| crystal | symmetry | case | method | remark | result | lab value |
|---|---|---|---|---|---|---|
| phi-AgIn2 | #140 | - | vdW-DF-cx | - | calculated band gap 0.00 eV | band gap 0 eV (C16, a metal, no gap) |
| triclinic Cd2Zn4Se4STe | #1 | - | DFT-r2SCAN | - | cell volume per atom 25.0 Å³/atom | - |
| cubic Ni2In | #227 | - | MACE-MPA-0 (machine-learned potential) | without LO-TO splitting | ω_max(Γ) 282 cm-1 | - |
| monoclinic Mg3CdHg2S6 | #12 | - | RS-DDH | - | calculated band gap 2.82 eV | - |
| tetragonal LiLa2AuO2Se2 | #115 | +2.4% biaxial strain in the (001) plane | vdW-DF-C09 | - | E_strain 8.683 meV per atom; avg. in-plane stress (+ = tension) 2.897 GPa | - |
| thortveitite-type Lu2Si2O7 | - | at 16 GPa | DFT-PBEsol | without LO-TO splitting | ω_max(Γ) 1121 cm-1 | - |
| MgZnO2 | Cmmm | at 1.5 GPa | DFT-PBEsol | - | cell volume per atom 12.2 Å³/atom | - |
| tetragonal CsK2TeH | #123 | - | DFT-HSE06 | - | calculated band gap 3.01 eV | - |
| hexagonal BaMgPH | #186 | -2% biaxial strain in the (0001) plane | DFT-PBEsol | - | E_strain 6.131 meV per atom; avg. in-plane stress (+ = tension) -2.189 GPa | - |
| tetragonal CaZn2GaSi | #107 | - | DFT-HSE06 | - | near-Fermi-level density of states (DOS, window half-width ≈ 0.2 eV) 0.173 states/eV per atom; G_Hill 52.52 GPa; E_VRH 124.9 GPa; c11 132.0 GPa; c12 31.44 GPa; c13 29.51 GPa | - |
| monoclinic Zr4Te3Se | #5 | - | SG4 | without LO-TO splitting | ω_max(Γ) 244 cm-1 | - |
| orthorhombic BiSbOS2 | #46 | - | rev-vdW-DF2 | - | conduction-band effective mass 0.35 m0 | - |
| hexagonal NbB2 | - | +0.8% biaxial strain in the (10-10) plane | DFT-PBEsol | - | softest optical mode frequency at q = 0 (negative if unstable) 417.8 cm-1 | - |
| tetragonal NaKSeO4 | #82 | - | DFT-HSE06 | - | cell volume per atom 20.8 Å³/atom | - |
| cubic TaAgCo4 | #216 | - | DFT-PBEsol | - | formation energy from the elements -0.03 eV/atom | - |
| Ti4FeNi | P4/mmm | - | PET-OMat-S (machine-learned potential) | - | bulk modulus 140 GPa | - |
| Ba2AlGeP | P21/m | - | DFT-PBEsol | - | formation energy from the elements -0.75 eV/atom | - |
| hexagonal Zr3PdCu2Al3 | #189 | - | MS2 | - | cell volume per atom 16.8 Å³/atom | - |
| orthorhombic ScRhZn2Cd2 | #44 | - | DFT-HSE06 | - | formation energy from the elements -0.30 eV/atom | - |
| rhombohedral SnSb3 | #166 | - | SevenNet-l3i5 (machine-learned potential) | - | cell volume per atom 31.7 Å³/atom | - |
| tetragonal Li2InGaS4 | #82 | - | DFT-PBEsol | - | orientationally averaged effective hole mass (harmonic average) 0.638 m0; G_Hill 18.66 GPa; E_VRH 48.89 GPa; c11 56.84 GPa; c12 30.80 GPa | - |
| hexagonal TiLi2 | #191 | - | DFT-HSE06 | - | calculated band gap 0.00 eV | - |
| tetragonal Sr2Ca2Bi2S | #139 | - | PET-MAD-S 1.6 (machine-learned potential) | - | c44 21.54 GPa; Poisson's ratio (Hill) 0.196; polycrystalline longitudinal sound velocity 3.801 km s⁻¹; transverse sound velocity v_t of the polycrystalline aggregate 2.338 km s⁻¹; Debye characteristic temperature from elastic data 236.1 K | - |
| trigonal GaAl5PAs5 | #156 | +2.4% biaxial strain in the (0001) plane, other dimensions held | DFT-r2SCAN | without LO-TO splitting | ω_max(Γ) 428 cm-1 | - |
| monoclinic Na3GaP2O8 | #12 | on the lattice of Na3InP2O8 | DFT-r2SCAN | - | ⟨d_NN⟩ 1.741 Å; mean bond length between the Ga site and its 6 nearest neighbours 2.026 Å | - |
| orthorhombic Ge2As2O | #36 | - | DFT-HSE06 | - | calculated minimum direct energy gap 1.719 eV | - |
| YGaSe3 | P3m1 | - | r2SCAN+D3(BJ) | - | orientationally averaged effective hole mass (harmonic average) 0.530 m0 | - |
| tetragonal ScMnNi2 | #123 | - | revTPSS | - | net spin moment 1.02 Bohr magnetons per atom | - |
| tetragonal Mo2CuAl | #123 | - | DFT-PBEsol | without LO-TO splitting | ω_max(Γ) 348 cm-1 | - |
| monoclinic Mg2Sn2Se3Te | #8 | on the lattice of Mg2Pb2Se3Te | DFT-r2SCAN | - | ⟨d_NN⟩ 2.783 Å; mean bond length between the Sn site and its 6 nearest neighbours 3.076 Å | - |
| Sc2HfTe4 | Cmmm | - | DFT-HSE06 | - | Debye characteristic temperature from elastic data 247.9 K | - |
| rhombohedral NiCoO2 | #166 | - | DFT-r2SCAN | - | near-Fermi-level density of states (DOS, window half-width ≈ 0.2 eV) 0.202 states/eV per atom; ⟨v_F⟩ 4.104 10⁵ m/s | - |